Simulation summary

According to r²SCAN+D3(BJ)-ATM, the Ca3LaGe2(1 1 0) surface in Pmc2_1, no. 26 (12.7 Å thick film) (remark: doubtful: it includes the strain energy of another functional's geometry) has a surface formation energy of 1.01 J/m².